DFT (r2SCAN) run on Cu3Hg2Pd in No. 164 (remark: without LO-TO splitting) finished: highest zone-center phonon frequency = 173 cm-1
DFT (LDA) run on BeHgS2 in No. 160 finished: formation energy = -0.58 eV/atom
hybrid DFT (HSE06) run on S2Se2Sn5Te in No. 160, +2.4% biaxial strain in the (10-10) plane, other dimensions held (remark: doubtful: the cells may differ in a second way, such as a distortion that only some of them made, so their differences needn't come from the stated change) finished: calculated band gap = 0.39 eV
mTASK run on HfPt2Se5Te in No. 8 finished: mean electron effective mass = 0.97 m_e